r2SCAN+SOC predicts that a Li-for-Pd substitution in tetragonal Pd$_{2}$CoFeP$_{2}$ [P$\bar{4}$m2] (1 in 8) has a D(E) averaged from about 0.4 eV below to about 0.4 eV above E$_{F}$ of 0.504 states/eV per atom.